TiWIrAl3 in Amm2, no. 38; r²SCAN; heat of formation -0.50 eV/atom
CdZn3S2Te2 in Pm, no. 6; r²SCAN; heat of formation -0.70 eV/atom
HfV2WN4 in Pmm2, no. 25; SevenNet-0 (machine-learned potential) (remark: doubtful: it relaxed to a cell whose proportions differ from the given one's by over 8%); heat of formation -0.99 eV/atom
Sr2RhGa in R3m, no. 160; r²SCAN; heat of formation -0.53 eV/atom
CdAg2ZrS4 in I-4; WC (remark: doubtful: it includes the strain energy of another functional's geometry); heat of formation -0.73 eV/atom
SnSiO4 in P1, no. 1; GGA-PBEsol; heat of formation -2.07 eV/atom
HfTaCS in P-6m2; vdW-DF2; heat of formation -1.01 eV/atom
K3HF2 in P-3m1, no. 164; rev-vdW-DF2; heat of formation -1.98 eV/atom
SrLaYAg in P4mm, no. 99; HSE (remark: doubtful: it includes the strain energy of another functional's geometry); heat of formation -0.06 eV/atom
HgZn3S4 in Cm; AM05; heat of formation -0.57 eV/atom
Ca2AlCoO5 in P1, no. 1; HSE (remark: not the ground state; doubtful: it includes the strain energy of another functional's geometry); heat of formation -2.61 eV/atom
SnGeSi4 in P3m1; HSE; heat of formation 0.11 eV/atom
Be5Sc in P6/mmm, no. 191; DFT-LDA; heat of formation -0.20 eV/atom
LaAg2Ga2 in I4/mmm, no. 139; SOGGA11; heat of formation -0.43 eV/atom
Mg3Hg2Se3Te2 in Cm, no. 8; WC (remark: doubtful: it includes the strain energy of another functional's geometry); heat of formation -0.72 eV/atom
Hf2ZnN in R-3m; GGA-PBEsol; heat of formation -1.04 eV/atom